Simulation summary

[r2SCAN] MgMnNi4 (F-43m, no. 216): interband part of Im ε(ω) at a photon energy of 0.5 eV = 139, interband part of Im ε(ω) at a photon energy of 0.75 eV = 65, interband part of Im ε(ω) at a photon energy of 1 eV = 44, interband part of Im ε(ω) at a photon energy of 1.25 eV = 32, interband part of Im ε(ω) at a photon energy of 1.5 eV = 24, interband part of Im ε(ω) at a photon energy of 2 eV = 16
[r2SCAN] SrBi2F11 (Ibam): interband part of Im ε(ω) at a photon energy of 0.5 eV = 0.06, interband part of Im ε(ω) at a photon energy of 0.75 eV = 1.7, interband part of Im ε(ω) at a photon energy of 1 eV = 1.9, interband part of Im ε(ω) at a photon energy of 1.25 eV = 0.59, interband part of Im ε(ω) at a photon energy of 1.5 eV = 0.15, interband part of Im ε(ω) at a photon energy of 2 eV = 0.01
[r2SCAN] Y3Mg3CuZnGa (P-6, no. 174): interband part of Im ε(ω) at a photon energy of 0.5 eV = 75, interband part of Im ε(ω) at a photon energy of 0.75 eV = 47, interband part of Im ε(ω) at a photon energy of 1 eV = 36, interband part of Im ε(ω) at a photon energy of 1.25 eV = 25, interband part of Im ε(ω) at a photon energy of 1.5 eV = 23, interband part of Im ε(ω) at a photon energy of 2 eV = 21
[r2SCAN] Ag5HgSbO6 (P-31c, no. 163): interband part of Im ε(ω) at a photon energy of 0.5 eV = 0.36, interband part of Im ε(ω) at a photon energy of 0.75 eV = 0.55, interband part of Im ε(ω) at a photon energy of 1 eV = 0.66, interband part of Im ε(ω) at a photon energy of 1.25 eV = 1.6, interband part of Im ε(ω) at a photon energy of 1.5 eV = 1.8, interband part of Im ε(ω) at a photon energy of 2 eV = 2.6
[r2SCAN+rVV10] Cu2ScTe3 (C2/m, no. 12): interband part of Im ε(ω) at a photon energy of 0.5 eV = 30, interband part of Im ε(ω) at a photon energy of 0.75 eV = 16, interband part of Im ε(ω) at a photon energy of 1 eV = 7.0, interband part of Im ε(ω) at a photon energy of 1.25 eV = 3.4, interband part of Im ε(ω) at a photon energy of 1.5 eV = 4.6, interband part of Im ε(ω) at a photon energy of 2 eV = 7.0
[r2SCAN] SrAgZn3 (Cmcm, no. 63): interband part of Im ε(ω) at a photon energy of 0.5 eV = 113, interband part of Im ε(ω) at a photon energy of 0.75 eV = 66, interband part of Im ε(ω) at a photon energy of 1 eV = 42, interband part of Im ε(ω) at a photon energy of 1.25 eV = 31, interband part of Im ε(ω) at a photon energy of 1.5 eV = 24, interband part of Im ε(ω) at a photon energy of 2 eV = 11
[r2SCAN] CaLa2Zn4Si4 (Immm, no. 71): interband part of Im ε(ω) at a photon energy of 0.5 eV = 23, interband part of Im ε(ω) at a photon energy of 0.75 eV = 23, interband part of Im ε(ω) at a photon energy of 1 eV = 21, interband part of Im ε(ω) at a photon energy of 1.25 eV = 17, interband part of Im ε(ω) at a photon energy of 1.5 eV = 19, interband part of Im ε(ω) at a photon energy of 2 eV = 21
[r2SCAN] MgAg9Al2 (P4/mmm): interband part of Im ε(ω) at a photon energy of 0.5 eV = 72, interband part of Im ε(ω) at a photon energy of 0.75 eV = 28, interband part of Im ε(ω) at a photon energy of 1 eV = 11, interband part of Im ε(ω) at a photon energy of 1.25 eV = 5.2, interband part of Im ε(ω) at a photon energy of 1.5 eV = 4.2, interband part of Im ε(ω) at a photon energy of 2 eV = 6.2
[r2SCAN] YbPdSn (P-62m): interband part of Im ε(ω) at a photon energy of 0.5 eV = 67, interband part of Im ε(ω) at a photon energy of 0.75 eV = 43, interband part of Im ε(ω) at a photon energy of 1 eV = 19, interband part of Im ε(ω) at a photon energy of 1.25 eV = 22, interband part of Im ε(ω) at a photon energy of 1.5 eV = 23, interband part of Im ε(ω) at a photon energy of 2 eV = 21
[r2SCAN] La3Mg7Pt4 (C2/m, no. 12): interband part of Im ε(ω) at a photon energy of 0.5 eV = 84, interband part of Im ε(ω) at a photon energy of 0.75 eV = 50, interband part of Im ε(ω) at a photon energy of 1 eV = 38, interband part of Im ε(ω) at a photon energy of 1.25 eV = 32, interband part of Im ε(ω) at a photon energy of 1.5 eV = 23, interband part of Im ε(ω) at a photon energy of 2 eV = 14
[r2SCAN] HoMn12 (I-4m2, no. 119): interband part of Im ε(ω) at a photon energy of 3 eV = 15, interband part of Im ε(ω) at a photon energy of 5 eV = 8.3
[r2SCAN] Ni12GaAs3 (P4/mmm, no. 123): interband part of Im ε(ω) at a photon energy of 3 eV = 9.6, interband part of Im ε(ω) at a photon energy of 5 eV = 8.8